First-principles data

Within r2SCAN+U, Ca2V3O8 (C2/m) is found to have a lowest optical vibration of 153 cm⁻¹. Fe2GeO4 (Fd-3m) was studied in r2SCAN+U, where its lowest optical vibration equals 147 cm⁻¹. SiSe2 (P21/c) was studied in r2SCAN+D4, where its lowest optical vibration equals 27 cm⁻¹, its highest vibration at Γ, with the longitudinal shift equals 496 cm⁻¹, its total width of the hyperbolic ranges equals 93.8 cm⁻¹ and its lowest polar vibration equals 374 cm⁻¹. Within r2SCAN+U, Mn₂InW₃Se₈ (Cm, no. 8) (remark: relaxed again into space group C2/m, with a volume 10% larger than its try's) is found to have a lowest optical vibration of 58 cm⁻¹. MnVO₃-II was studied in r2SCAN+U, where its lowest optical vibration equals 86 cm⁻¹. Within r2SCAN+U, Sr₂MnTiO₅ (Ima2, no. 46) is found to have a lowest optical vibration of 100 cm⁻¹. Within r²SCAN, Zn₂InCr₃S₈ (R-3m, no. 166) is found to have a lowest optical vibration of 88 cm⁻¹. V₂SiO₄ (Fd-3m, no. 227) was studied in r2SCAN+U, where its lowest optical vibration equals 209 cm⁻¹. Within r²SCAN, Ti₂Zn₂Al (I4/mmm, no. 139) is found to have a lowest optical vibration of 131 cm⁻¹, a highest vibration at Γ, without the longitudinal shift of 317 cm⁻¹ and a root-mean-square frequency of the vibrations of 183 cm⁻¹. Within r²SCAN, Li₃V₄O₁₂ (P1, no. 1) is found to have a lowest optical vibration of 85 cm⁻¹. Within r²SCAN, Rb3ScNb2O8 (P-3m1) is found to have a lowest optical vibration of 36 cm⁻¹ and a width of negative permittivity between 770 and 1250 cm⁻¹ of 47.5 cm⁻¹. Within r²SCAN, MgInCrS₄ (Imma, no. 74) is found to have a lowest optical vibration of 69 cm⁻¹. Within r2SCAN+D4, SiSe (Cmc21) is found to have a lowest optical vibration of 59 cm⁻¹, a highest vibration at Γ, with the longitudinal shift of 527 cm⁻¹, a total width of the hyperbolic ranges of 64.1 cm⁻¹ and a lowest polar vibration of 59 cm⁻¹. CaV3O8 (C2/m) was studied in r2SCAN+U, where its lowest optical vibration equals 88 cm⁻¹. Within r2SCAN+U, K₂NaMnO₄ (Fddd, no. 70) is found to have a lowest optical vibration of 57 cm⁻¹. Rb₂VO₃ (Cmcm, no. 63) was studied in r2SCAN+U, where its lowest optical vibration equals 81 cm⁻¹. Within r²SCAN, Gd₂ZrO₅ (C2/c, no. 15) is found to have a lowest optical vibration of 63 cm⁻¹.